ZnGeN2(11-20) surface [R3m], d_slab = 6.4 Å | DFT-LDA | CBM depth below vacuum 5.2 eV
In2S3(0001) surface [R-3c], d_slab = 11.7 Å | RPBE | CBM depth below vacuum 5.7 eV
ordered GaSe0.5S0.5 [P3m1], 2D sheet, 2-layer-thick film | HSE06@PBE | CBM depth below vacuum 3.5 eV
ordered RbCl0.5I0.5(1 1 0) surface [P4/mmm], d_slab = 11.7 Å | revPBE+D3(BJ) | CBM depth below vacuum 0.7 eV
Sc2InN3, thin film exposing the (001) face, ~10 Å thick ({110} of the parent cubic lattice), outermost Sc replaced by Y | revPBE | CBM depth below vacuum 1.6 eV
Sn2Pt2Se7S, sheet | revPBE (remark: doubtful) | CBM depth below vacuum 4.5 eV
In3NP2(11-20) surface [P3m1], d_slab = 5.9 Å | HSE | CBM depth below vacuum 4.2 eV
chalcopyrite CuInS2(1 1 0) surface, d_slab = 3.9 Å | GGA-PBEsol | CBM depth below vacuum 4.0 eV; vs experiment: CuInS2 (chalcopyrite, I-42d): electron affinity = 4.04 eV